carbon-depositing step CH2C(C)C* → CH2CC* + C* on the (0001) face of ruthenium by rev-vdW-DF2 (remark: not checked against measurements) → reaction energy (each species adsorbed separately) -0.64 eV